SiO2 (amorphous, 4.1 surface OH per nm²), C atom (in a molecule with no bond to the surface; bonded to H and 2 C; one of 5 alike) of intact adsorbed SiPh(OMe)3, adsorbed at an areal density of 0.69/nm² by HSE06 ΔSCF on r²SCAN+rVV10 geometries (remark: not checked against measurements; one small patch, and a learned potential made the glass; the surface is metastable, as it has a lower form) => core-level C 1s binding-energy shift (relative to C bonded to H and 2 C in gaseous SiPh(OMe)3, 1.39 and 1.39 Å from its heavy neighbours) -0.59 eV
TiAs2 (titanium diarsenide) (Pnnm), relaxed using the r2SCAN functional, c the shortest axis and b the longest by r²SCAN+SOC => average Fermi velocity 3.55 ×10⁵ m/s
zircon (ZrSiO4), oxygen vacancy defect complexed with hydrogen at an interstitial site, charge state -1, C1 symmetry by DFT-r2SCAN => defect bond length d_H-Zr (shortest) 1.931 angstrom, total spin magnetic moment 0 μ_B
β-Si3N4(0001) with surface densities of 6.0 nm⁻² for NH2 and 6.0 nm⁻² for NH, band of the rock of CH3 bonded to Si (the highest in wavenumber of 3 such; 3 modes per cell) at the reacting site after the step N-H* + SiMe3Cl → N-SiMe3* + HCl, cell covering 1.5 square nanometres by DFT-PBEsol (remark: such values missed their lab check in r2SCAN+rVV10; the product may have lower forms) => intensity-weighted centroid of the harmonic frequencies 831 cm^-1
wurtzite Al0.67Sc0.33N with Y on 2.08% of the cation sites, stress-free, one quasi-random Al31Sc16YN48 cell by DFT (LDA) => κ⊥ (static, perpendicular to c, fixed strain) 9.96, clamped static relative permittivity along the c axis 13.99
α-PbO2-type TiO2 supercell (12 formula units) containing 2 Gd on the Ti sublattice and 1 oxygen vacancy, energetically preferred among sampled configurations, mechanically free, P1 structure by HSE06 on r²SCAN+rVV10 geometries (remark: not checked against measurements; the α-PbO2-type cell is partly reconstructed; the α-PbO2-type cell's phonons weren't tested; 4f levels left out) => theoretical bandgap energy 4.33 eV
a-InGaZnO (In:Ga:Zn = 1:1:4), O atom (bonded to 1 In and 3 Zn; 3.44 Å from the defect) at interstitial H (charge +1; as a hydroxyl; nearest metals Zn at 2.5 Å, Zn at 2.5 Å, Zn at 2.6 Å, Zn at 2.7 Å and Ga at 3.2 Å) by DFT-r2SCAN (remark: such values missed their lab check; a learned potential made the glass; the sign means little, as η is near 1) => nuclear quadrupole coupling constant C_Q of ¹⁷O 2.66 MHz, asymmetry parameter η of the electric field gradient tensor 0.98
(CH3)3CNH2* dissociation to (CH3)3CNH* and H* on the Mo/N termination of β-Mo2N(001) by harmonic transition-state theory on r²SCAN+rVV10//rev-vdW-DF2 (remark: the same calculation in rev-vdW-DF2 missed its lab check on barriers) => log10 of the forward rate constant in s⁻¹ at 200 °C 3.3, log10 of the forward rate constant in s⁻¹ at 300 °C 5.0, log10 of the forward rate constant in s⁻¹ at 400 °C 6.2, log10 of the reverse rate coefficient in s⁻¹ per surface site at 300 °C, for unit coverages of the reacting species 1.7, log10 of the reactive sticking coefficient at 300 °C 0.0
amorphous InGaZnO4 of low density (5.24 g/cm³), O atom (neighbours Ga at 1.81 Å (which has 4 O), Zn at 1.99 Å (4 O), Zn at 2.05 Å (4 O), Zn at 2.06 Å (3 O); 2.8 Å from the defect) at an O vacancy holding one H (charge +1; as H on metal; the missing O was bonded to 1 Ga and 2 Zn; nearest metals Ga at 1.9 Å, Zn at 2.1 Å, Zn at 2.2 Å, Zn at 3.0 Å and Ga at 3.0 Å) by DFT-r2SCAN (remark: such values missed their lab check; a learned potential made the glass; includes a lasting rearrangement of the glass) => nuclear quadrupole coupling constant C_Q of ¹⁷O -2.72 MHz, asymmetry parameter η of the electric field gradient tensor 0.80
wet-etch step in which aqueous H2F3⁻ breaks the Si-O bond of the SiO2 cluster model Si(OH)2F-OSiH3, 3 additional explicit water molecules, 1 M etchant, associative mechanism by r²SCAN-D4/SMD//B3LYP-D4 (remark: this method missed its lab check) => ΔG‡ at 25 °C (maximum rise in G from the reactants or any prior minimum) 28.8 kJ mol⁻¹, common logarithm of the transition-state theory (TST) rate per bond per second in 1 molar etchant at 25 °C 7.7
Al3Sc (scandium trialuminide) (Pm-3m), Ag in solid solution, Δμi ≤ 0 and vacancy E_f ≥ 0 as the only bounds on the rich limits, no limits from other compounds by optB86b-vdW on r²SCAN geometries (remark: the same calculation in r2SCAN missed its lab check) => activation energy for Al-vacancy-mediated diffusion at equilibrium under Al-rich conditions, referenced to the most stable site 2.56 eV, Q (V_Al mechanism, equilibrium, Sc-rich, from the most stable site) 1.92 eV
dissociative ionization of gaseous OF by electron impact to form O⁺ + F + 2 e⁻ by PBE0-D3(BJ)//ωB97X-D3(BJ) (remark: not checked against measurements) => thermodynamic energy threshold E_thr at 0 K 16.10 eV
pristine Au(111), ordered monolayer of the carboxylic acid C9H18O2 (R-COOH → RCOO* + ½ H2, R = octyl), coverage 5.49 molecules nm⁻², 2 per surface cell by optB88-vdW on rev-vdW-DF2 geometries (remark: this kind of calculation missed its lab check; such changes were mostly too negative; noisy by about 0.05 eV; without the herringbone reconstruction) => work function shift ΔΦ on coating -0.96 eV
elementary step CH2C(O)CHCC* + * → CCCHCO* + CH2* on Ru(10-11) by rev-vdW-DF2 (remark: not checked against measurements) => surface reaction energy ΔE, each adsorbate in its own cell 0.11 eV
H2PO4⁻-assisted reaction Si(OSiH3)2F-OSiH3 + H2O (aq, Si-O cleavage, SiO2 cluster model), 3 additional explicit water molecules, 1 M etchant, associative mechanism by LC-ωPBE-D3(BJ)/SMD//B3LYP-D4 (remark: this method missed its lab check) => ΔG(TS4) vs. separated reactants (Si–O cleavage, 25 °C) 53.8 kJ mol⁻¹, ΔG(separated reactants → product complex) at 25 °C 26.9 kJ mol⁻¹
MoSi2(110) surface step CH3CHCH2(a) → CH3CHCH(a) + H(a) (tetragonal phase, Mo/Si-terminated) by RPBE//rev-vdW-DF2 => reaction barrier measured from the adsorbed reactant 0.63 eV, ETS − E(gas-phase reactant) 0.48 eV